Calculated properties

Task: estimate the GAM result for trigonal titanium tantalum chromium boride (Ti4TaCrB4) in P3m1.
Answer: net magnetization 0.2 Bohr magnetons per atom

Task: estimate the vdW-DF result for orthorhombic Mn4Fe3Ni intermetallic in Fmmm.
Answer: net magnetization 1.5 Bohr magnetons per atom

Q: What does BLYP give for TiTa2Se4 in C2/m?
A: The net magnetization is 0.2 Bohr magnetons per atom.

Q: What does optB88-vdW give for cubic TiCrIrZn intermetallic in F-43m?
A: The net magnetization is 0.7 Bohr magnetons per atom.

Task: estimate the TM result for tetragonal UPb3 intermetallic in P4/mmm.
Answer: net magnetization 0.0 Bohr magnetons per atom

Q: What does r²SCAN give for hexagonal Mn3Sn in P63/mmc?
A: The net magnetization is 2.8 Bohr magnetons per atom.

Task: estimate the r²SCAN+rVV10 result for trigonal indium tin chromium fluoride (InSnCrF6) in P3 (remark: doubtful).
Answer: net magnetization 0.3 Bohr magnetons per atom

Q: What does r²SCAN+SOC give for Fe2S2ClI in Pmm2?
A: The net magnetization is 0.7 Bohr magnetons per atom.

Task: estimate the r²SCAN result for trigonal yttrium titanium aluminum oxide (Y3TiAl2O9) in P-3m1.
Answer: net magnetization 0.0 Bohr magnetons per atom

Task: estimate the GGA-PBEsol result for VTe in Cmcm (+2% biaxial strain in the (001) plane, other dimensions held).
Answer: net magnetization 0.0 Bohr magnetons per atom

Q: What does r²SCAN+rVV10 give for tetragonal GeMn4SiV2 in I4mm (remark: doubtful)?
A: The net magnetization is 0.2 Bohr magnetons per atom.

Q: What does r²SCAN+rVV10 give for cubic perovskite potassium manganese chloride (-2% biaxial strain in the (111) plane)?
A: The net magnetization is 0.0 Bohr magnetons per atom.